Simulation summary

Calculations on Ge2Pd3PtSi2 (Cm, No. 8) with MACE-MPA-0 (machine-learned potential) yield a ΔH_f of -0.52 eV/atom.
Calculations on the (001) surface of Pt2Mo-type VNi2 (Immm) (3.8 Å film) with LDA yield an electron work function of 4.98 eV.
Calculations on V_O (q = 0) (site 2 of 2) in trigonal K1.5Na0.5CrO4 (calculated in a cell of 28 atoms) with PBE yield a mean outward relaxation of the nearest neighbours around the defect of 0.124 Å and a maximum atomic displacement in the host lattice of 0.132 Å.
With PET-OMat-S (machine-learned potential), we obtain for a 2D sheet of CeLaTe6 (Amm2, No. 38) (1-layer-thick film) (remark: doubtful: it includes the strain energy of another functional's geometry) a ΔH_f of -1.03 eV/atom.
Calculations on Zr_Nb in rhombohedral perovskite potassium metaniobate (on 1 of 7 sublattice sites) with PBE yield a calculated maximum gap around the Fermi energy of 2.330 eV and a calculated E_gap (HOMO-LUMO) of 0.000 eV.
Calculations on HfO4Sn (P-421m, No. 113) with PBE yield a ΔH_f of -2.57 eV/atom.
With PBEsol, we obtain for ScTaO4 (scandium orthotantalate) (Pc, No. 7) an average volume per atom of 10.8 Å^3/atom.
With HSE06, we obtain for V_In (q = 0) (site 1 of 3) in GaIn3N7Sc3 (Cm, No. 8) (calculated in a cell of 42 atoms) (remark: doubtful: the moment doesn't fit the electron count, so bands are partly filled on this k-mesh) a calculated maximum gap around the Fermi energy of 1.324 eV, a calculated E_gap (HOMO-LUMO) of 0.000 eV, a net μ_spin per cell of 2 μB and a largest single-site spin moment (m_max) of 0.295 μB.